First-principles data

GW (G0W0@r2SCAN) gives KBr2(ClO2) (C2) a calculated electronic band gap of 2.86 eV. vdW-DF-cx predicts that Na2BaTeCl2 (P-3m1) has a calculated electronic band gap of 2.71 eV.